Simulation summary

At the transition-state theory on optB88-vdW//r2SCAN+rVV10 (no better than guessing on published processes) level, the initial uptake of Mo(CO)6 after the inhibitor isopropanol (100 Pa; a full layer wherever it stays) on bare W(110) versus amorphous Si3N4 with 4.3 NH2 and 4.3 NH per nm² (precursor at 10 Pa) (remark: r2SCAN+rVV10 missed its lab check on sticking probabilities; first steps on ideal surfaces, not a film's selectivity; one patch of a glass that a learned potential made; the slab has a lower form; this approach missed its lab check on selectivity; uptake on Si3N4 is rough; uptake on W(110) is rough) shows a log10 of the uptake rate ratio of W(110) to Si₃N₄ at 150 °C of -6.9, a log10 of the uptake rate ratio of W(110) to Si₃N₄ at 250 °C of -6.0 and a log10 of the uptake rate ratio of W(110) to Si₃N₄ at 350 °C of -5.3.